Computed values

amorphous In-Ga mixed oxide with a molar In-to-Ga ratio of 3:1, In atom (bonded to 7 O at 2.18 to 2.58 Å), quenched sample no. 7, free of defects | r²SCAN with semicore states (remark: such values missed their lab check, which had only other elements; a learned potential made the glass) | ¹¹⁵In NQCC (C_Q) 144 MHz
β-trisilicon tetranitride in P6_3/m, hexagonal, complex of antisite silicon on the nitrogen sublattice and aluminum incorporated on the silicon sublattice (Si_N–Al_Si), N site in a shell of 3 Si, mean radius 1.74 Å, charge states -1 and -2 with net moments of 1 μB and 0 μB respectively | DD-r²SCAN (remark: one charge is never the lowest (negative U); the pair isn't bound at some charges; such barriers missed their lab check, and real ones can be far lower) | classical barrier for electron capture at charge state -1 (configuration-coordinate diagram) 1.35 eV | Marcus barrier for electron capture in charge state -1 0.82 eV | ΔE_b for h⁺ capture (Marcus), initial charge state -2 2.28 eV
(Li, Al)-codoped w-ZnO with Li on 4.17% and Al on 4.17% of cation sites, no applied stress, one quasirandom Zn44Li2Al2O48 supercell, lowest-energy route found for polarity inversion of 48 f.u., path unconstrained | HSE06 on r²SCAN+rVV10 geometries (remark: not checked against measurements) | barrier height for polarization switching 49.5 meV per formula unit
electron attachment to an isolated Ga(SiCl3)Cl2 molecule with dissociation into neutral GaCl2 and the SiCl3⁻ anion | CCSD(T)//ωB97X-D3(BJ) (remark: not checked against measurements) | 0 K thermochemical limit for the reaction 0.01 eV
wurtzite AlN in P63mc, Na on Al's site, net spin 3 μB at charge +1 and 2 μB at charge 0 | HISS (remark: the spin is unsure; such values missed their lab check) | ΔE_rel at q = +1, initial geometry q = 0 0.83 eV | HR factor, q = +1, starting at the q = 0 geometry 13 | effective phonon energy at charge +1, +1/0 configuration coordinate 55 meV | ΔE_rel at q = 0, initial geometry q = +1 0.88 eV | HR factor, q = 0, starting at the q = +1 geometry 13 | effective phonon energy at charge 0, +1/0 configuration coordinate 59 meV
a rearranged form of fluorinated rutile TiO2(110), with terminal F and bridging F, after replacing 5.2 O per nm² by 2 F each, 1.15 nm² cell | r²SCAN+rVV10 (remark: a rebuilt layer, which a real surface needn't reach; sensitive to the slab's thickness) | broken back-bond count per simulation cell 12
the reaction NiHCl* + H* → NiCl* + H2* on Al-terminated NiAl(100) | harmonic transition-state theory on rev-vdW-DF2 (remark: this method missed its lab check on barriers; no saddle was found on the path) | base-10 logarithm of the per-site forward rate constant in s⁻¹ at 200 °C and unit coverages 3.1 | base-10 logarithm of the per-site forward rate constant in s⁻¹ at 300 °C and unit coverages 5.6 | base-10 logarithm of the per-site forward rate constant in s⁻¹ at 400 °C and unit coverages 7.3 | lg(k_rev/s⁻¹) at 300 °C, site-normalised, unit coverages 12.2
cubic yttrium(III) oxide in Ia-3, cubic, complex of a vacancy on the oxygen sublattice and aluminum incorporated on the yttrium sublattice (V_O–Al_Y), charge state 0, at the Y site coordinated by 6 O at 2.25–2.33 Å | r2SCAN meta-GGA | Bader partial charge q on one oxygen atom lying 2.4 Å from the defect center -1.59 e | Bader partial charge q on one oxygen atom lying 2.6 Å from the defect center -1.58 e | average net Bader charge of 2 oxygen atoms at a distance of 2.7 Å from the defect centre -1.44 e | Bader partial charge q on one oxygen atom lying 2.8 Å from the defect center -1.58 e | average net Bader charge of 2 yttrium atoms at a distance of 2.9 Å from the defect centre 2.09 e | Bader partial charge q on one yttrium atom lying 3.1 Å from the defect center 2.05 e
layered hexagonal (held flat) GaN with Zn on 12.5% of the cation sites and W on 4.17% of the cation sites, stress-free, one quasi-random Ga40Zn6W2N48 cell | r2SCAN meta-GGA (remark: not checked against measurements) | a-axis lattice constant 3.318 angstrom | c-axis lattice parameter 4.766 angstrom
the gas-phase dissociative electron attachment e⁻ + V(SMe)4 → V(SMe)3 + SMe⁻ | B2GP-PLYP-D3(BJ)//ωB97X-D3(BJ) (remark: not checked against measurements) | 0 K thermochemical limit for the reaction 1.48 eV
reaction MoH2(EtCp)2* → MoH2(EtCp)* + (EtCp)* on Mo(110) precovered with 1.7 (EtCp) per nm², 1.75 nm² of surface per periodic cell | harmonic transition-state theory on optB88-vdW//rev-vdW-DF2 (remark: the same calculation in rev-vdW-DF2 missed its lab check on clean surfaces' barriers; an adsorbate's ring lies on the surface, and has nearly left its metal; only an estimate, as no saddle converged; may be too fast, as any rise to the separated fragments isn't counted) | log10 of the forward rate coefficient in s⁻¹ at 200 °C 5.2 | log10 of the forward rate coefficient in s⁻¹ at 300 °C 6.5 | log10 of the forward rate coefficient in s⁻¹ at 400 °C 7.4
monoclinic ZrO2 in P21/c, C on O's site next to Sc on Zr's site, charge 0, spin 1/2, on the O site with 3 Zr at a mean 2.09 Å, about C1 symmetry, nucleus: Sc with 6 O at 2.07 to 2.26 Å and 1 C at 2.30 Å, part of the defect, 2.3 Å from the atom with the most spin | HSE06 hybrid DFT (remark: transition-metal guests' couplings missed their lab check; this charge is never the stable one) | isotropic ⁴⁵Sc hyperfine coupling constant A_iso 1.39 MHz | axial anisotropic part b of the scandium-45 hyperfine tensor (A∥ = a + 2b) 8.25 MHz
non-crystalline Al2O3 layer over a non-crystalline SiO2 underlayer, O atom (bonded to 3 Al at 1.75 to 1.88 Å; 4.2 Å from the defect's centre; 5.3 Å into the amorphous Al2O3 from the other interface) at interstitial H (charge +1; 5.1 Å into the amorphous Al2O3 from the interface) in a stack | PBEsol ΔSCF on HSE06 geometries (remark: atoms' shifts narrowly missed their lab check; one small model of the interface; includes a wider rearrangement of the stack) | defect-induced shift in the O 1s binding energy of the same atom 0.38 eV | O 1s core-level shift in the initial-state approximation, with respect to the same atom in the absence of the defect 0.36 eV | final-state component of the O 1s CLS vs. the same atom in the defect-free cell 0.02 eV
Ge(100)-2×1 with both atoms of every dimer capped by a single H, reaction Ge-H* + AlCl3 → Ge-Cl* + AlHCl2 (ligand's swap with surface hydrogen), cell cross-section 1.28 nm² parallel to the surface | r²SCAN+rVV10 | TS distance between the Ge and Cl atoms that become bonded 2.70 angstrom | TS distance between the Al and H atoms that become bonded 1.64 angstrom | d(Ge–H) at the TS (bond cleaved) 1.99 angstrom | d(Al–Cl) at the TS (bond cleaved) 2.19 angstrom | lower bound on the imaginary frequency of the transition state 143 cm⁻¹
amorphous Ga-Zn mixed oxide with a molar Ga-to-Zn ratio of 1:5, O atom (bonded to 1 Ga and 3 Zn; 2.82 Å from the defect) at interstitial H (charge -1; as H on metal; nearest metals Zn at 1.6 Å, Zn at 1.7 Å, Zn at 2.5 Å, Zn at 3.0 Å and Ga at 3.0 Å) | HSE06 on r²SCAN geometries (remark: such values missed their lab check; a learned potential made the glass; usually not the lowest form at this charge; includes a lasting rearrangement of the glass) | oxygen-17 quadrupolar coupling C_Q 2.92 MHz
substitutional Zn replacing the dangling-bond Al of the N3 back-bonded site near a Si3N4–polar Al0.25Ga0.75N interface, in Al0.25Ga0.75N, 0.7 Å from the metal-polar Al0.25Ga0.75N(0001)/Si3N4 interface (no. 1) | r2SCAN meta-GGA (remark: one site in one model; one charge is only metastable; the same calculation in HSE06 missed its lab check) | 0/-1 trap level above the Al0.25Ga0.75N valence band edge 3.49 eV
six-coordinate site of α-AlF3(01-12), reaction Al* + 3 F* + Sn(acac)2(g) → Al vacancy + AlF2(acac)(g) + SnF(acac)(g) at a top Al atom (originally bonded to 6 F), simulation cell with a 1.92 nm² cross-section parallel to the surface | RPBE//r²SCAN+rVV10 (remark: r2SCAN+rVV10 missed its lab check on which materials etch) | overall ΔE per removed atom 1.87 eV
gaseous Sc(OAc)3⁻, doublet, anion of: tris(acetato)scandium | ωB97X-D3(BJ) (remark: the ion is at best metastable) | zero-point energy E_ZP 4.145 eV
Y_Mo–V_Te complex in free-standing monolayer 2H-MoTe2 | r²SCAN+rVV10 (remark: such values missed their lab check) | (0/+) charge transition level above the VBM -0.17 eV | donor ionization energy (0/+) 1.34 eV | position of the +1/0 defect transition level relative to E_vac -5.24 eV | acceptor ionization energy (−/0) 0.53 eV | (−/0) charge transition level below the CBM 0.64 eV | position of the 0/-1 defect transition level relative to E_vac -4.54 eV
rhombohedral LaAlO3 in R-3c, Mg on Al's site next to interstitial H, charge 0, atom: Mg with 1 H at 1.88 Å and 6 O at 1.91 to 2.10 Å, part of the defect | r²SCAN ΔSCF (remark: such values missed their lab check, which had only other elements; the frozen core may make Mg's shifts 10 to 20% too large) | Mg 2p XPS chemical shift vs. Mg on the Al site (q = -1) 0.44 eV | initial-state term of ΔE_B(Mg 2p) (reference: Mg on the Al site, defect charge -1) 0.46 eV | core-hole screening contribution to the Mg 2p binding-energy shift with respect to substitutional Mg_Al with charge -1 -0.02 eV
La-doped InGaZnO4 (R3m, 6.25% of Zn sites, 7.7×10²⁰ cm⁻³), ordered uncharged dopants in a crystal with separate gallium and zinc layers, r2SCAN-optimized lattice of the undoped material, spin-orbit effects ignored | r2SCAN meta-GGA (remark: the same calculation in HSE06 missed its lab check) | m_opt,∥c (undoped host, RBA, matched electron concentration) 0.395 m_e | optical effective mass perpendicular to the c axis (undoped host, rigid bands, same electron concentration) 0.389 m_e
cubic scandium(III) oxide in Ia-3, cubic, complex of a hydrogen interstitial defect and a vacancy on the scandium sublattice (H_i–V_Sc), charge 0, C1 symmetry, local vibrational mode: the highest of 4, mainly a stretch of O-H | HSE06 at r²SCAN's lattice (remark: rough, as the stretch pulls hard on its neighbours) | mode frequency (harmonic) 3535 cm⁻¹
copper (Cu) in Fm-3m, cubic, Co_Cu–S_Cu defect pair, 108-site supercell, pair separation 2.36 Å, lattice-site separation 2.53 Å, 4 common host neighbors | r2SCAN meta-GGA | shortest sulfur-copper distance 2.51 angstrom | off-centre shift of sulfur relative to its lattice site 0.16 angstrom
initially bare Si(111), with adatoms and rest atoms (2×2), after adsorbing 11.7 Cl per nm², removal of one surface atom as SiCl4(g), 1.53 nm² cell | r²SCAN+rVV10 (remark: not checked against measurements; a rebuilt layer, which a real surface needn't reach; an upper bound) | removal energy at the easiest site found, with any ligands taken from the surface 0.38 eV